First-principles data

formula; space group; method; mean atomic volume [Å^3/atom]
rhombohedral Li₃Sr₂Bi; R3̄m; r2SCAN+rVV10; 29.7